Simulation summary

HSE06-D3(BJ)//r²SCAN+rVV10 run on Si0.5Ge0.5(100)-(2×1), with one H on each dimer atom, etch step (*Ge)(*GeH)(*Si)SiF + HF(g) → (*GeH)(*Si)SiF2 + *GeH (HF breaking the Si-Ge back bond), at the Si that starts bonded to F at 1.61, Si at 2.36, Ge at 2.39 and Ge at 2.46 Å, whose 2.39 Å bond breaks, 1.22 nm² cell (remark: not checked against measurements; one random arrangement of the alloy) finished: adsorption energy E_ads before reaction (negative = exothermic) = -0.33 eV, reaction energy ΔEr (product relative to isolated reactants) = -0.50 eV
rev-vdW-DF2//r²SCAN+rVV10 run on hydroxylated α-cristobalite SiO2(101) with 4.9 single silanols per nm², reaction O-Ru(EtCp)* + H2 → O-RuH* + EtCpH (co-reactant's ligand exchange; following O-H* + Ru(EtCp)(dmpd) → O-Ru(EtCp)* + Hdmpd; the grafted Ru is bonded to one O and one OH of the surface; dmpd = 2,4-dimethylpentadienyl), A = 1.63 nm² per surface cell (remark: not checked against measurements; the reference surface relaxed to a lower form) finished: E_ads before reaction (negative = bound) = -0.38 eV, energy change on going from the separated reactants to the separated products = 3.31 eV, reaction energy ΔE, separated reactants → separated products, at the most favorable site found = 3.19 eV
HSE06-D3(BJ)//r²SCAN+rVV10 run on beta-Si3N4 (0001) surface, 6.0 NH2/nm² + 6.0 NH/nm², reaction N-H* + Ru(EtCp)2 → N-Ru(EtCp)* + EtCpH (first ligand exchange), A = 1.50 nm² per surface cell (remark: not checked against measurements) finished: E_ads before reaction (negative = bound) = -0.81 eV, energy change on going from the separated reactants to the separated products = 2.00 eV, reaction energy ΔE, separated reactants → separated products, at the most favorable site found = 1.92 eV, E_rxn with the gaseous product still adsorbed, relative to the separated reactants = 1.66 eV, product desorption energy = 0.33 eV
RPBE//r²SCAN+rVV10 run on clean m-ZrO2 (-111) surface, etch step CF3I(g) → CF3 (on 1 O and 1 Zr) + I (on 2 Zr) (CF3I breaking its C-I bond), simulation cell of 1.33 nm² (remark: not checked against measurements) finished: adsorption energy E_ads before reaction (negative = exothermic) = 0.29 eV, reaction energy ΔEr (product relative to isolated reactants) = -1.39 eV
rev-vdW-DF2//r²SCAN+rVV10 run on bare α-MoO3(010), ligand transfer O* + Hhfac → O-H* + hfac*, which hands hfac to a top Mo atom (originally bonded to 6 O), 1.29 nm² cell (remark: not checked against measurements; the slab may be too thin) finished: E_ads before reaction (negative = bound) = -0.30 eV
HSE06-D3(BJ)//r²SCAN+rVV10 run on clean Si(001)-2×1, reaction PH2C(CH3)3(g) → PH2* + C(CH3)3* (dissociative adsorption; the two halves go to the two atoms of one dimer) at whichever two nearby dimer atoms give the lowest path (bare Si and bare Si), 2.36 nm² cell (remark: not checked against measurements) finished: E_ads before reaction (negative = bound) = -2.02 eV, ΔE_rxn from the separated reactants to the product = -2.97 eV
HSE06-D3(BJ)//r²SCAN+rVV10 run on fluorinated β-Ga2O3(010), θ(F) = 11.6 nm⁻², ligand transfer F* + AlCl3 → Cl* + AlFCl2, which hands Cl to a top Ga atom (originally bonded to 3 F and 2 O), surface area of 1.37 nm² per cell (remark: not checked against measurements; the surface is metastable, as it has a lower form) finished: E_ads before reaction (negative = bound) = -2.47 eV, energy change of reaction, separated reactants to products after desorption = -0.69 eV, energy change from the separated reactants to the products as adsorbed, desorption not included = -2.59 eV, E_des of the gaseous product = 1.90 eV
ωB97M-V//r²SCAN+rVV10 run on otherwise hydrogen-covered (0001) face of 4H-SiC with bilayer steps, reaction SiCl3CH3(g) → SiCl2CH3* + Cl* (dissociative adsorption; SiCl2CH3 goes to the C atom and Cl to the Si atom) at an atom of a step's edge and a top atom bonded to it (bare C and bare Si), A = 2.62 nm² per surface cell (remark: not checked against measurements) finished: E_ads before reaction (negative = bound) = -0.85 eV, ΔE_rxn from the separated reactants to the product = -2.23 eV
HSE06-D3(BJ)//r²SCAN+rVV10 run on m-HfO2(-111) (clean), reaction Hf(NEtMe)4 → Hf(NEtMe)3* + NEtMe* (dissociative adsorption), A = 1.31 nm² per surface cell (remark: not checked against measurements; a more strongly bound state lies off this path) finished: E_ads before reaction (negative = bound) = -3.85 eV
r²SCAN+rVV10 run on clean Si0.75Ge0.25(001)-2×1, strained to the lattice of Si (−1.0%), reaction AsH3(g) → AsH2* + H* (dissociative adsorption; AsH2 goes to the Si atom and H to the Ge atom) at the two atoms of one dimer (bare Si and bare Ge), 2.36 nm² cell (remark: not checked against measurements; one random arrangement of the alloy) finished: E_ads before reaction (negative = bound) = -1.01 eV, ΔE_rxn from the separated reactants to the product = -2.03 eV
rev-vdW-DF2//r²SCAN+rVV10 run on clean AlN(11-20), reaction In(CH3)3(g) → In(CH3)2* + CH3* (dissociative adsorption; In(CH3)2 goes to the N atom and CH3 to the Al atom) at two bonded surface atoms (bare Al and bare N), 1.07 nm² cell (remark: not checked against measurements) finished: E_ads before reaction (negative = bound) = -1.94 eV
r²SCAN+rVV10 run on adsorbate-free Mo(110), etch step NF3(g) → F (on 3 Mo) + NF2 (on 1 Mo) (NF3 breaking its N-F bond), surface area of 1.12 nm² per cell (remark: not checked against measurements) finished: E_ads before reaction (negative = bound) = -0.50 eV, ΔE from the separated reactants to the product = -4.44 eV
rev-vdW-DF2//r²SCAN+rVV10 run on otherwise H-covered Ge(001)-2×1, reaction BH3(g) → BH2* + H* (dissociative adsorption; BH2 goes to the Sn atom and H to the Ge atom) at the two atoms of one dimer (bare Ge and bare Sn), 2.56 nm² cell (remark: not checked against measurements) finished: E_ads before reaction (negative = bound) = -1.06 eV, ΔE_rxn from the separated reactants to the product = -1.12 eV
r²SCAN+rVV10 run on dimerized Ge(100)-(2×1) with one terminal Ge-Cl bond per dimer atom, etch step (*Ge)2(*GeCl)GeCl + HF(g) → (*Ge)2GeClF + *GeHCl (HF breaking the Ge-Ge dimer bond), simulation cell of 1.28 nm² (remark: not checked against measurements) finished: adsorption energy E_ads before reaction (negative = exothermic) = -0.29 eV, reaction energy ΔEr (product relative to isolated reactants) = 0.34 eV, reaction energy at the most favourable site found (product relative to separated reactants) = 0.16 eV
r²SCAN+rVV10 run on (100) surface of β-ZrF4, ligand transfer F* + SiHCl(CH3)2 → Cl* + SiHF(CH3)2, which hands Cl to a top Zr atom (originally bonded to 6 F), surface area of 1.54 nm² per cell (remark: not checked against measurements) finished: E_ads before reaction (negative = bound) = -0.94 eV, energy change of reaction, separated reactants to products after desorption = -0.14 eV, energy change from the separated reactants to the products as adsorbed, desorption not included = -0.97 eV, E_des of the gaseous product = 0.83 eV
HSE06-D3(BJ)//r²SCAN+rVV10 run on fluorinated ZnO(10-10) in the wurtzite structure, 11.9×10¹⁴ F/cm², ligand transfer F* + Ga(CH3)3 → CH3* + GaF(CH3)2, which hands CH3 to a top Zn atom (originally bonded to 4 F and 1 O), surface area of 1.34 nm² per cell (remark: not checked against measurements; the surface is metastable, as it has a lower form) finished: E_ads before reaction (negative = bound) = -0.77 eV, energy change of reaction, separated reactants to products after desorption = 0.26 eV, energy change from the separated reactants to the products as adsorbed, desorption not included = -1.08 eV, E_des of the gaseous product = 1.34 eV, E_rxn for the most stable form of the surface found, isolated reactants to isolated products = 0.16 eV